{"formula": "amorphous In-Zn oxide (In:Zn = 5:1)", "case": "O atom (bonded to 2 In and 1 Zn at 1.94 to 2.08 Å), defect-free, quenched sample 3", "xc": "r2SCAN with semicore states", "remark": "such values missed their lab check; a learned potential made the glass", "C_Q(¹⁷O) [MHz]": 3.97}
{"formula": "amorphous ternary oxide containing indium and zinc in a mole ratio of 1 to 3", "case": "O atom (of a hydroxyl; neighbours Zn at 2.04 Å (which has 4 O), Zn at 2.14 Å (5 O), In at 2.21 Å (6 O); H at 1.015 Å; 1.01 Å from the defect) at interstitial H (charge -1; as a hydroxyl; nearest metals Zn at 2.3 Å, Zn at 2.5 Å, Zn at 2.7 Å, In at 2.7 Å and In at 2.7 Å)", "xc": "r2SCAN meta-GGA", "remark": "such values missed their lab check; a learned potential made the glass; it may ionize in a larger cell; metals trap two of the electrons, and in HSE06 such forms are almost never as stable as charge +1", "C_Q(¹⁷O) [MHz]": -2.92, "quadrupole asymmetry parameter η": 0.48}
{"formula": "amorphous ternary oxide containing indium and gallium in a mole ratio of 2 to 1", "case": "O atom (bonded to 3 In and 1 Ga; 3.33 Å from the defect) at interstitial H (charge -1; as H on metal; nearest metals In at 1.9 Å, In at 2.0 Å, In at 2.3 Å, Ga at 3.2 Å and In at 3.3 Å)", "xc": "r2SCAN meta-GGA", "remark": "such values missed their lab check; a learned potential made the glass; usually not the lowest form at this charge", "C_Q(¹⁷O) [MHz]": -2.62, "quadrupole asymmetry parameter η": 0.47}
{"formula": "amorphous ternary oxide containing gallium and zinc in a mole ratio of 1 to 5", "case": "O atom (bonded to 4 Zn; 3.70 Å from the defect) at an O vacancy holding one H (charge +1; as H on metal; the missing O was bonded to 1 Ga and 2 Zn; nearest metals Zn at 1.7 Å, Zn at 1.8 Å, Ga at 2.9 Å, Zn at 3.0 Å and Zn at 3.5 Å)", "xc": "LAK on r2SCAN geometries", "remark": "such values missed their lab check; a learned potential made the glass", "C_Q(¹⁷O) [MHz]": 2.35}
{"formula": "amorphous phase of In-Ga-Zn-O with 1:4:1 cation stoichiometry", "case": "O atom (bonded to 3 Ga; 1.92 Å from the defect) at an O vacancy holding two H (charge +2; as one H on metal and a hydroxyl; the missing O was bonded to 1 In, 1 Ga and 1 Zn; nearest metals Ga at 2.0 Å, In at 2.2 Å, Zn at 2.2 Å, Ga at 3.2 Å and Ga at 3.8 Å)", "xc": "r2SCAN meta-GGA", "remark": "such values missed their lab check; a learned potential made the glass", "C_Q(¹⁷O) [MHz]": 3.36, "quadrupole asymmetry parameter η": 0.64}
{"formula": "a-InGaZnO4 (low density, 5.53 g/cc)", "case": "O atom (bonded to 1 Ga and 2 Zn; 2.90 Å from the defect) at two interstitial H from a split H2 (charge 0; as one H on metal and a hydroxyl; the metals nearest to either H are Zn at 1.6 Å, Ga at 2.4 Å, Zn at 2.5 Å, Ga at 2.6 Å and Zn at 2.7 Å)", "xc": "r2SCAN meta-GGA", "remark": "such values missed their lab check; a learned potential made the glass", "C_Q(¹⁷O) [MHz]": 3.63, "quadrupole asymmetry parameter η": 0.17}
{"formula": "amorphous phase of In-Ga-Zn-O with 2:3:1 cation stoichiometry", "case": "O atom (bonded to 1 In and 2 Ga; 3.08 Å from the defect) at an O vacancy holding one H (charge +1; as H on metal; the missing O was bonded to 1 In and 2 Ga; nearest metals Ga at 1.8 Å, In at 1.9 Å, Ga at 2.8 Å, Ga at 3.3 Å and Ga at 3.4 Å)", "xc": "LAK on r2SCAN geometries", "remark": "such values missed their lab check; a learned potential made the glass", "C_Q(¹⁷O) [MHz]": 4.83}
{"formula": "amorphous phase of In-Ga-Zn-O with 2:1:1 cation stoichiometry", "case": "O atom (bonded to 2 In and 1 Ga; 2.78 Å from the defect) at an O vacancy with one H 2.3 Å away (charge -1; as H on metal; the missing O was bonded to 1 In, 1 Ga and 1 Zn; the metals nearest to the vacant site are Ga at 1.6 Å, In at 1.8 Å, Zn at 2.6 Å, Zn at 2.9 Å and Ga at 3.4 Å)", "xc": "LAK on r2SCAN geometries", "remark": "such values missed their lab check; a learned potential made the glass; metals trap two of the electrons, and in HSE06 such forms are almost never as stable as charge +1", "C_Q(¹⁷O) [MHz]": 4.04}
{"formula": "amorphous ternary oxide containing indium and zinc in a mole ratio of 1 to 5", "case": "O atom (bonded to 4 Zn; 3.44 Å from the defect) at interstitial H (charge -1; as a hydroxyl; nearest metals Zn at 2.4 Å, Zn at 2.5 Å, Zn at 2.7 Å, Zn at 2.8 Å and Zn at 2.8 Å)", "xc": "LAK on r2SCAN geometries", "remark": "such values missed their lab check; a learned potential made the glass; it may ionize in a larger cell; metals trap two of the electrons, and in HSE06 such forms are almost never as stable as charge +1", "C_Q(¹⁷O) [MHz]": -1.37}
{"formula": "amorphous In-Ga oxide (In:Ga = 1:1)", "case": "O atom (bonded to 1 In and 2 Ga; 3.51 Å from the defect) at an O vacancy with one H 3.3 Å away (charge -1; as H on metal; the missing O was bonded to 1 In and 2 Ga; the metals nearest to the vacant site are In at 1.5 Å, Ga at 1.7 Å, Ga at 2.7 Å, Ga at 3.5 Å and In at 3.7 Å)", "xc": "r2SCAN meta-GGA", "remark": "such values missed their lab check; a learned potential made the glass; metals trap two of the electrons, and in HSE06 such forms are almost never as stable as charge +1", "C_Q(¹⁷O) [MHz]": 4.57, "quadrupole asymmetry parameter η": 0.62}
{"formula": "amorphous phase of In-Ga-Zn-O with 3:1:1 cation stoichiometry", "case": "O atom (bonded to 3 In at 2.06 to 2.21 Å), defect-free, quenched sample 8", "xc": "r2SCAN with semicore states", "remark": "such values missed their lab check; a learned potential made the glass", "C_Q(¹⁷O) [MHz]": 3.37}
{"formula": "amorphous ternary oxide containing gallium and zinc in a mole ratio of 2 to 1", "case": "O atom (bonded to 3 Ga at 1.85 to 1.92 Å), defect-free, quenched sample 7", "xc": "LAK on r2SCAN geometries", "remark": "such values missed their lab check; a learned potential made the glass", "C_Q(¹⁷O) [MHz]": 6.14}